DFT results

When a Cd-on-Sc substitution in Rb2ScAgF6 [No. 148] (1 of 4 replaced) is calculated with DFT-r2SCAN, the total spin moment m_s of the cell is 1 μ_B and the largest single-site spin moment (m_max) is 0.220 μ_B.
We ran r²SCAN+D3(BJ)-ATM on a neutral Mo-on-Na antisite in Na2MoF6 [No. 162] (supercell of 27 atoms) and found that its total spin moment m_s of the cell is 11 μ_B and its largest single-site spin moment (m_max) is 2.027 μ_B.
When a Co-on-Cu substitution in Cu2Al2SSe3 [No. 5] (8.33% Co substitution) is calculated with DFT-PBEsol, the total spin moment m_s of the cell is 2 μ_B and the largest single-site spin moment (m_max) is 1.606 μ_B.
We ran DFT-r2SCAN on a Zn-on-Al substitution in delafossite CuAlO2 [No. 166] (1 of 7 replaced) and found that its total spin moment m_s of the cell is 1 μ_B and its largest single-site spin moment (m_max) is 0.137 μ_B.
When a S-on-Cl substitution (site 3 of 6) in FeCl3 [No. 1] (1 of 24 replaced) is calculated with rVV10, the total spin moment m_s of the cell is 1 μ_B and the largest single-site spin moment (m_max) is 3.572 μ_B.
We ran DFT (LDA) on V substituting for Al in rhombohedral BiAlO3 [R3c] (25% V) and found that its total spin moment m_s of the cell is 2 μ_B and its largest single-site spin moment (m_max) is 1.692 μ_B.
We ran DFT-PBEsol on a Si-on-In substitution in InGaF6 [No. 148] (1 of 4 replaced) (remark: doubtful) and found that its total spin moment m_s of the cell is 0.346 μ_B and its largest single-site spin moment (m_max) is 0.017 μ_B.
We ran DFT-PBEsol on a neutral Ca vacancy defect (site 1 of 3) in Ca5VO6 [No. 12] (supercell of 36 atoms) (remark: not the ground state) and found that its total spin moment m_s of the cell is 7 μ_B and its largest single-site spin moment (m_max) is 1.857 μ_B.
We ran DFT-r2SCAN on a Zn-on-Ga substitution (site 1 of 5) in InGa5PSb5 [No. 156] (1 of 20 replaced) (remark: doubtful: the moment doesn't fit the electron count, so bands are partly filled on this k-mesh) and found that its total spin moment m_s of the cell is 0.736 μ_B and its largest single-site spin moment (m_max) is 0.056 μ_B.
We ran DFT-PBEsol on a Ga-on-Ge substitution (site 2 of 2) in SnGe2SiSe8 [No. 3] (1 of 8 replaced) (remark: doubtful: the moment doesn't fit the electron count, so bands are partly filled on this k-mesh) and found that its total spin moment m_s of the cell is 0.738 μ_B and its largest single-site spin moment (m_max) is 0.046 μ_B.
We ran DFT-r2SCAN on an As-on-S substitution in CsAuS [No. 63] (1 of 8 replaced) and found that its total spin moment m_s of the cell is 1 μ_B and its largest single-site spin moment (m_max) is 0.347 μ_B.
We ran LDA+U on a Pd-on-vanadium substitution in scheelite-type YVO4 (1 of 8 replaced) and found that its total spin moment m_s of the cell is 1 μ_B and its largest single-site spin moment (m_max) is 0.294 μ_B.
We ran TASK on a S-on-O substitution in MgMnC2O6 [No. 148] (1 of 18 replaced) and found that its total spin moment m_s of the cell is 15 μ_B and its largest single-site spin moment (m_max) is 4.684 μ_B.
We ran vdW-DF-C09 on a Ti-on-Bi substitution in Ba2BiInSe5 [No. 36] (25% Ti substitution) (remark: doubtful: the moment doesn't fit the electron count, so bands are partly filled on this k-mesh) and found that its total spin moment m_s of the cell is 0.889 μ_B and its largest single-site spin moment (m_max) is 0.864 μ_B.
When O substituting for N (site 7 of 7) in Ga3AlB3N7 [R3m] (14.3% O) is calculated with EV93, the total spin moment m_s of the cell is 1 μ_B and the largest single-site spin moment (m_max) is 0.138 μ_B.
We ran MS-PBEl on an Ag-on-Mg substitution in Mg2InSbN4 [No. 31] (1 of 16 replaced) and found that its total spin moment m_s of the cell is 0.999 μ_B and its largest single-site spin moment (m_max) is 0.273 μ_B.